r²SCAN gives Nb2Ru5GaSi2 (space group P4/mbm) an electrons per atom (filled shells, Ga 4p) of 2.2, a band centre from the Fermi level (filled shells, Ga 4p) of -3.69 eV, an electrons per atom (filled shells, Si 3p) of 2.6 and a band centre from the Fermi level (filled shells, Si 3p) of -5.01 eV. r2SCAN+U+rVV10 gives CeFeCl₆ (space group C2/m) a band centre from the valence band top (filled shells, Cl 3p) of -2.16 eV. r²SCAN predicts that PdZn₂ (space group C2/c) has an elastic constant (C44) of 12.9 GPa, an elastic constant (C55) of 0.9 GPa, an elastic constant (C66) of 41.1 GPa, an elastic constant (C15) of 1.4 GPa, an elastic constant (C25) of 5.8 GPa and an elastic constant (C35) of -4.4 GPa. r²SCAN gives La₂YAg₃ (space group P4/mmm) a mean Bader charge (La) of 1.29 e, a mean Bader charge (Y) of 1.61 e and a mean Bader charge (Ag) of -1.40 e.